First-principles data

Formula  Symmetry  Theory  Debye temperature from elastic constants [K]
TiGeO4  Cmmm  DFT-PBE  730.7
AlInSb2  P3m1  DFT-PBE  225.6
Sr2PbO4-type cadmium stannate  -  DFT-r2SCAN  380.5
Zn2CdSeTe2  Cm  DFT-PBEsol  209.9